DFT results

r²SCAN predicts that a neutral lanthanum interstitial (La_i) in La4Cu3S4O4 [Fmm2, orthorhombic] (30-atom cell) has a maximum host-atom displacement of 2.579 Å.